DFT results

AuCuSn2 (Imm2), -3% biaxial strain in the (100) plane; GGA-PBE; volume: 21.0 Å³ per atom
TiNiSi2 (Pmn21), -0.8% biaxial strain in the (001) plane; GGA-PBEsol; calculated band gap: 0.00 eV
AlB5N6 (P-6m2); DFT-LDA; volume: 9.6 Å³ per atom
V2Nb4C3 (P-3m1); PET-OMat-S (machine-learned potential) (remark: without LO-TO splitting); highest zone-center phonon frequency: 634 cm⁻¹